Simulation summary

We ran r2SCAN+rVV10 on monoclinic CuNiCoSnS4 (space group No. 3) and found that its heat of formation is -0.4 eV per atom.
We ran r²SCAN on tetragonal Ni2Pd3Cu3 (space group No. 99) and found that its shear modulus of elasticity is 55 GPa and its Young modulus is 149 GPa.
We ran HSE06+D3 on C6H2O2N4Se9S2 (space group C2) and found that its cell volume per atom is 18 Å³/atom.
When triclinic MoTcBr7 (space group No. 2) is calculated with r2SCAN+rVV10, the maximum local magnetic moment is 1.71 Bohr magnetons and the volume magnetization μ_0M is 0.00 T.
When Na15CaIn4O9F11 (space group Pm) is calculated with DD-r2SCANH with spin-orbit coupling, the theoretical energy band gap is 3.5 eV.
We ran r²SCAN on rhombohedral Hg3IrO6 (space group No. 167) and found that its heat of formation is -0.5 eV per atom.
We ran r²SCAN on SrTiC (space group P4/nmm) and found that its cell volume per atom is 26 Å³/atom.
We ran r²SCAN on tetragonal Fe3B2 (space group No. 127) and found that its cell volume per atom is 9 Å³/atom.
We ran r²SCAN on tetragonal Ir2CoAl (space group No. 123) and found that its net magnetic moment μ is 0.8 Bohr magnetons per atom.
When tetragonal LaZnPO (space group No. 129) is calculated with r²SCAN, the density ρ is 5.75 g/cc, the formation energy ΔE_cp relative to the most competing phases is -111 meV atom⁻¹ and the cohesive energy is 5.00 eV per atom.
When tetragonal ordered Hf0.8Zr0.2C (space group No. 87) is calculated with r²SCAN, the net magnetic moment μ is 0.0 Bohr magnetons per atom.
When monoclinic PdGa2O3 (space group No. 11) is calculated with r²SCAN (remark: the magnetic order is undecided), the net magnetic moment μ is 0.1 Bohr magnetons per atom.